Within r²SCAN+rVV10, orthorhombic La$_{2}$TiO$_{5}$(100)/rhombohedral NaHoS$_{2}$(10-14), fit 2 is found to have a work of separation of 1.25 J/m², a shortest distance across of 2.07 Å and an interface dipole of -0.102 eV.
3C-Ag(110)/tetragonal Ga$_{2}$AsP(100) [zincblende (110)] was studied in r²SCAN+rVV10, where its shortest distance across equals 2.46 Å and its interface dipole equals -0.514 eV.
Fm-3m TaC(100) on Pm-3m ScPt(110) was studied in r²SCAN+rVV10, where its work of separation equals 2.78 J/m², its shortest distance across equals 2.30 Å and its contact potential equals 0.0871 eV.
the In$_{0.0625}$Al$_{0.4375}$Ga$_{0.5}$N/AlGaN (93.75% Al) interface on a (0001) AlN substrate was studied in HSE06 + spin-orbit coupling (remark: this method failed a lab check: barrier for holes), where its hole barrier from the first layer into the second equals 0.545 eV.